DFT results

PBEsol+DMFT run on rock-salt niobium(IV) carbide (space group Fm3̄m, cubic) finished: maximum dynamically screened moment of a d shell in the paramagnetic state = 0.021 Bohr magnetons, instantaneous d-shell moment (maximum over sites) = 1.655 Bohr magnetons
PBEsol+DMFT run on Ti₃WO₈ (space group C2, monoclinic) finished: maximum dynamically screened moment of a d shell in the paramagnetic state = 0.125 Bohr magnetons, instantaneous d-shell moment (maximum over sites) = 1.263 Bohr magnetons
PBEsol+DMFT run on HgMnC₄N₄S₄ (space group P1, triclinic), neutral C_N center, 28-atom host supercell finished: maximum dynamically screened moment of a d shell in the paramagnetic state = 4.711 Bohr magnetons, instantaneous d-shell moment (maximum over sites) = 4.742 Bohr magnetons
PBEsol+DMFT run on FeTaB(101̄0) surface (space group P6̄2m, hexagonal), 10.2 Å slab finished: maximum dynamically screened moment of a d shell in the paramagnetic state = 0.499 Bohr magnetons, instantaneous d-shell moment (maximum over sites) = 1.879 Bohr magnetons, mass enhancement m*/m = 1.467
PBEsol+DMFT run on NbVI6 (space group P-31m) finished: maximum dynamically screened moment of a d shell in the paramagnetic state = 2.853 Bohr magnetons, instantaneous d-shell moment (maximum over sites) = 3.050 Bohr magnetons
PBEsol+DMFT run on FeCo2Ga (space group Fm-3m), Ta substituting for Ga, 1 in 8 finished: maximum dynamically screened moment of a d shell in the paramagnetic state = 2.606 Bohr magnetons, instantaneous d-shell moment (maximum over sites) = 2.798 Bohr magnetons
PBEsol+DMFT run on FeIrGa (space group P-62m), neutral Fe vacancy, 27-atom cell finished: maximum dynamically screened moment of a d shell in the paramagnetic state = 2.648 Bohr magnetons, instantaneous d-shell moment (maximum over sites) = 2.838 Bohr magnetons
PBEsol+DMFT run on Al₂Cr(001) surface (space group I4₁/amd, tetragonal), 5.8 Å slab finished: maximum dynamically screened moment of a d shell in the paramagnetic state = 3.565 Bohr magnetons, instantaneous d-shell moment (maximum over sites) = 3.777 Bohr magnetons
PBEsol+DMFT run on Ga₅Mn₂, (100) slab, ≈9 Å thick, Ga → Al substitution at the outermost Ga sites finished: maximum dynamically screened moment of a d shell in the paramagnetic state = 3.064 Bohr magnetons, instantaneous d-shell moment (maximum over sites) = 3.309 Bohr magnetons
PBEsol+DMFT run on Ga₂Nb₃C (space group P4₁32, cubic) finished: maximum dynamically screened moment of a d shell in the paramagnetic state = 0.058 Bohr magnetons, instantaneous d-shell moment (maximum over sites) = 1.689 Bohr magnetons, mass enhancement m*/m = 1.084
PBEsol+DMFT run on FeNaH₃ (space group P6₃/mmc, hexagonal) finished: maximum dynamically screened moment of a d shell in the paramagnetic state = 1.405 Bohr magnetons, instantaneous d-shell moment (maximum over sites) = 1.980 Bohr magnetons
PBEsol+DMFT run on Tl₂Pd₃Se₂ (space group R3̄m, rhombohedral) finished: maximum dynamically screened moment of a d shell in the paramagnetic state = 0.037 Bohr magnetons, instantaneous d-shell moment (maximum over sites) = 0.774 Bohr magnetons, mass enhancement m*/m = 1.046
PBEsol+DMFT run on Al₃FeLa₃Si₂ (space group P6̄2m, hexagonal) finished: maximum dynamically screened moment of a d shell in the paramagnetic state = 0.873 Bohr magnetons, instantaneous d-shell moment (maximum over sites) = 1.973 Bohr magnetons, mass enhancement m*/m = 1.524
PBEsol+DMFT run on V₃Zr₄N₇ (space group R3m, rhombohedral), S_N center (site 7 of 7), S doping level: 4.76% finished: maximum dynamically screened moment of a d shell in the paramagnetic state = 2.261 Bohr magnetons, instantaneous d-shell moment (maximum over sites) = 2.605 Bohr magnetons
PBEsol+DMFT run on Co₆MnP₄ (space group P6̄m2, hexagonal), Ni_Co center (11-fold site), Ni doping level: 5.56% finished: maximum dynamically screened moment of a d shell in the paramagnetic state = 3.482 Bohr magnetons, instantaneous d-shell moment (maximum over sites) = 3.642 Bohr magnetons
PBEsol+DMFT run on Mo₄S₃SeTe₄ (space group P3m1, trigonal), Cl_Te center (site 1 of 4), sublattice concentration 1/12 finished: maximum dynamically screened moment of a d shell in the paramagnetic state = 0.129 Bohr magnetons, instantaneous d-shell moment (maximum over sites) = 1.789 Bohr magnetons
PBEsol+DMFT run on Al₃Cr₂(001) surface (space group P4₁32, cubic), 8.1 Å slab finished: maximum dynamically screened moment of a d shell in the paramagnetic state = 2.103 Bohr magnetons, instantaneous d-shell moment (maximum over sites) = 2.818 Bohr magnetons
PBEsol+DMFT run on NiIn2GeO6 (space group R3), neutral Ge-on-Ni antisite, 40-atom cell finished: maximum dynamically screened moment of a d shell in the paramagnetic state = 1.889 Bohr magnetons, instantaneous d-shell moment (maximum over sites) = 1.921 Bohr magnetons
PBEsol+DMFT run on MoZrN (space group P4/nmm, tetragonal) finished: maximum dynamically screened moment of a d shell in the paramagnetic state = 0.016 Bohr magnetons, instantaneous d-shell moment (maximum over sites) = 1.738 Bohr magnetons, mass enhancement m*/m = 1.076
PBEsol+DMFT run on Pt2Pd3 (space group I4/mmm) finished: maximum dynamically screened moment of a d shell in the paramagnetic state = 0.103 Bohr magnetons, instantaneous d-shell moment (maximum over sites) = 0.784 Bohr magnetons
PBEsol+DMFT run on NiFe₃Mn(110) surface (space group I4mm, tetragonal), 3.9 Å slab finished: maximum dynamically screened moment of a d shell in the paramagnetic state = 2.605 Bohr magnetons, instantaneous d-shell moment (maximum over sites) = 3.105 Bohr magnetons
PBEsol+DMFT run on MoSi₇C₈ (space group P3m1, trigonal) finished: maximum dynamically screened moment of a d shell in the paramagnetic state = 0.131 Bohr magnetons, instantaneous d-shell moment (maximum over sites) = 1.739 Bohr magnetons
PBEsol+DMFT run on zinc telluride (space group F4̄3m, cubic), Pd_Zn center, sublattice concentration 1/16 finished: maximum dynamically screened moment of a d shell in the paramagnetic state = 0.108 Bohr magnetons, instantaneous d-shell moment (maximum over sites) = 0.614 Bohr magnetons
PBEsol+DMFT run on Zn₂MnN₃ (space group Cmc2₁, orthorhombic) (remark: not the ground state) finished: maximum dynamically screened moment of a d shell in the paramagnetic state = 1.791 Bohr magnetons, instantaneous d-shell moment (maximum over sites) = 2.373 Bohr magnetons